Computed values

* Cu in an interstitial site at the (10-11) twin boundary of WC-structured TaN, one solute atom per 0.90 nm²: DFT (r2SCAN) (remark: not checked against measurements) segregation energy at the most stable site, relative to an interstitial site in bulk TaN (negative = favourable) -2.90 eV